{"compound": "cleavage of SiH₂I₂* into SiH₂I* and I* on CsCl-structured RuSi(110) with Ru/Si termination and 14.4 preadsorbed Si per nm²", "system": "0.97 nm² cell", "method": "r2SCAN+rVV10//rev-vdW-DF2", "remark": "not checked against measurements; the surface itself rearranges", "reaction energy at infinite separation of the adsorbed species [eV]": -0.60}